Simulation summary

r2SCAN predicts that an ordered alloy with Ta on 1 of 16 Ru sites in Ru [No. 194] (neutral Ru15Ta cell of symmetry P-6m2, in tension along [0001], other stresses relaxed) (remark: run without spin, though a magnetic state lies lower at the highest stress) has an interatomic distance for the most elongated Ru–Ru neighbor pair under 0% tensile strain of 2.649 angstrom, an interatomic distance for the most elongated Ru–Ru neighbor pair under 1% tensile strain of 2.665 angstrom, an interatomic distance for the most elongated Ru–Ru neighbor pair under 2.5% tensile strain of 2.690 angstrom, an interatomic distance for the most elongated Ru–Ru neighbor pair under 5% tensile strain of 2.735 angstrom, an interatomic distance for the most elongated Ru–Ru neighbor pair under 7.5% tensile strain of 2.782 angstrom and an interatomic distance for the most elongated Ru–Ru neighbor pair under 8.8% tensile strain of 2.816 angstrom.